Calculated properties

perovskite KNbO3, (111) film at 0% biaxial strain, space group Cm, pseudocubic axes a ≤ b ≤ c, single domain at 0 K and fixed strain by r2SCAN+rVV10 with PBEsol's Born charges and ε∞ (remark: this method missed its lab check; functionals give different space groups; the cell is polar, so this may be a frozen ferroelectric's response) => isotropic average of the static dielectric tensor 43.1, out-of-plane static κ 48.9, a-axis static dielectric constant 50.4, static dielectric tensor component ε$_{bb}$ 39.4, static permittivity parallel to the c axis 39.4
a-In–Ga–Zn–O with cation ratio In:Ga:Zn = 1:3:6, O atom (bonded to 1 In and 3 Zn at 1.92 to 2.10 Å), defect-free, quenched sample 6 by r2SCAN with semicore states (remark: such values missed their lab check; a learned potential made the glass) => ¹⁷O QCC (C_Q) 2.78 MHz
La/H co-substituted polar orthorhombic HfO$_{2}$, La at 3.12% of the cation sublattice and H at 1.56% of the anion sublattice, stress-free, one quasi-random Hf31LaO63H cell by r2SCAN+rVV10 => direction-averaged clamped-strain static permittivity 21.1, ε$_{a}$ at fixed strain (static, long axis) 18.8, clamped static relative permittivity along b 22.8, ε$_{c}$ at fixed strain (static, polar axis) 21.8
amorphous indium-gallium oxide (2:1 In:Ga), O atom (bonded to 3 In and 1 Ga; 2.37 Å from the defect) at interstitial H (charge -1; as a hydroxyl; nearest metals In at 2.1 Å, In at 2.4 Å, In at 2.4 Å, In at 2.7 Å and In at 2.8 Å) by HSE06 on r2SCAN geometries (remark: such values missed their lab check; a learned potential made the glass; the structure isn't a minimum in HSE06; it may ionize in a larger cell; metals trap two of the electrons, and in HSE06 such forms are almost never as stable as charge +1) => ¹⁷O QCC (C_Q) 2.98 MHz
aqueous In-N scission with H$_{3}$PO$_{4}$ as the etching species (InCl$_{2}$(H$_{2}$O)-NHIn(OH)$_{2}$(H$_{2}$O) cluster for InN), 3 further explicit waters, etchant at 1 mol/L, a path on which the metal first binds the new group by LC-ωPBE-D3(BJ)/SMD//B3LYP-D4 (remark: this method missed its lab check; the change with temperature is unreliable; the metal has fewer neighbors than in many solids, so may react far more easily than its film; the metal may hold too few waters; ωB97M-V's barriers on metals are below measured ones; forms with a further bridge, which can be much lower, were left out) => log10 k (Eyring, per bond, k in s⁻¹, 80 °C, 1 M etchant) 2.2, log10 k (Eyring, per bond, k in s⁻¹, 160 °C, 1 M etchant) 4.2
an O vacancy with 2 N in place of 2 O beside it near the interface of amorphous Al2O3 on β-Ga2O3(-201), 1.1 Å into the β-Ga2O3 from interface 1 by HSE (remark: one site in one model; involves a charge at which two N have bonded as N2 or its anion; the defect moves or rebonds away from this site) => total spin moment in charge state +4 0.00 Bohr magnetons
wurtzite AlN (P6$_{3}$mc), Al-site vanadium, charge 0, spin 1, about C3v symmetry, nucleus: Al with 4 N at 1.88 to 1.90 Å, 3.05 Å from the atom with the most spin, mean of 3 alike by r2SCAN on HSE06 geometries (remark: the isotropic part lacks core polarization) => isotropic hyperfine parameter a for ²⁷Al 9.58 MHz, b(²⁷Al) = (A$_{∥}$ − A$_{iso}$)/2 0.80 MHz
the aqueous cleavage of the Si-H bond of Si(SiH3)3-H (a cluster model of silicon) by OH⁻, 4 further explicit waters, etchant at 1 mol/L, associative path by r2SCAN-D4/SMD//B3LYP-D4 (remark: this method missed its lab check) => Gibbs free energy barrier at 25 °C (largest rise from the reactants or any preceding minimum) 65.1 kJ/mol, log10 k (Eyring, per bond, k in s⁻¹, 25 °C, 1 M etchant) 1.4
reaction of RuCl2(CO)3 with N2H4 to form Ru(NH2NH)Cl(CO)3 and HCl in the gas phase by transition-state theory with Eckart tunneling on ωB97M-V//ωB97X-D3(BJ) (remark: this method missed its lab check on rates; overstated, as the saddle lies below the reactants; the pair may be trapped as a complex) => log₁₀ of the rate coefficient in cm³ molecule⁻¹ s⁻¹ at 100 °C in the high-pressure limit -10.7, log₁₀ of the rate coefficient in cm³ molecule⁻¹ s⁻¹ at 200 °C in the high-pressure limit -11.6, log₁₀ of the rate coefficient in cm³ molecule⁻¹ s⁻¹ at 300 °C in the high-pressure limit -12.1, log₁₀ of the rate coefficient in cm³ molecule⁻¹ s⁻¹ at 400 °C in the high-pressure limit -12.4
solid Fe(C20H28) (C20H28 has SMILES CC(C)(C)C([c-]1cccc1)C([c-]1cccc1)C(C)(C)C), molecular crystal, space group Pbca, 8 formula units per primitive cell by rev-vdW-DF2 (remark: this method missed its lab check on differences between like compounds; this functional's sublimation energies depend on the pseudopotentials) => sublimation energy excluding zero-point and thermal contributions 123.9 kJ/mol, molar enthalpy of sublimation at T = 298 K, taken as the electronic sublimation energy minus 2RT 119.0 kJ/mol, negative of the intermolecular lattice energy 125.8 kJ/mol, energy change upon gas-phase geometry optimization of a molecule extracted from the crystal -1.8 kJ/mol
gaseous TiCl(OMe), name: chloro(methoxo)titanium by G0W0@ωB97X-D3(BJ)//ωB97X-D3(BJ) (remark: not checked against measurements) => E$_{B}$ of occupied level 7 (numbered from the HOMO, degenerate levels grouped) 15.8 eV, E$_{B}$ of occupied level 8 (numbered from the HOMO, degenerate levels grouped) 22.2 eV, E$_{B}$ of occupied level 9 (numbered from the HOMO, degenerate levels grouped) 23.6 eV, E$_{B}$ of occupied level 10 (numbered from the HOMO, degenerate levels grouped) 30.5 eV
gas-phase reaction of Ru(C$_{6}$H$_{6}$) with SiHCl$_{3}$ giving the oxidative-addition product RuH(SiCl$_{3}$)(C$_{6}$H$_{6}$) by ωB97X-D3(BJ) (remark: an atom bridges the metal and another atom in the product) => r(Si···H) in the product (cleaved bond) 2.26 Å, Si–H Mayer bond order in the product (broken bond) 0.15, distance between the newly bonded Ru and Si atoms in the product 2.21 Å, Mayer bond order (MBO) of the newly formed Ru–Si bond in the product 1.00, distance between the newly bonded Ru and H atoms in the product 1.60 Å, Mayer bond order (MBO) of the newly formed Ru–H bond in the product 0.78